Computed values

Within DFT (PBEsol), a neutral vacant bromine site (VBr) (3-fold site) in Br5Cs2ITh [I4mm] (supercell of 36 atoms) is found to have a net μ_spin per cell of 1 Bohr magnetons and a maximum site-projected spin moment of 0.308 Bohr magnetons.
Neutral zinc on the copper site (ZnCu) in strontium copper zinc antimonide (Sr2CuZn2Sb3) [P63/mmc] (supercell of 48 atoms) was studied in DFT (PBEsol) (remark: doubtful: the moment doesn't fit the electron count, so bands are partly filled on this k-mesh), where its net μ_spin per cell equals 0.654 Bohr magnetons and its maximum site-projected spin moment equals 0.047 Bohr magnetons.
A neutral vacant germanium site (VGe) in CrCuGeS4 [C2/m] (supercell of 28 atoms) was studied in PBEsol+U (remark: doubtful: the moment doesn't fit the electron count, so bands are partly filled on this k-mesh), where its net μ_spin per cell equals 1.1 Bohr magnetons and its maximum site-projected spin moment equals 3.065 Bohr magnetons.
A gold substitutional on mercury (AuHg) (site 3 of 3) in Hg3SeTe5Zn3 [Pm] (1 out of 6) was studied in r2SCAN meta-GGA (remark: doubtful: the moment doesn't fit the electron count, so bands are partly filled on this k-mesh), where its net μ_spin per cell equals 0.630 Bohr magnetons and its maximum site-projected spin moment equals 0.086 Bohr magnetons.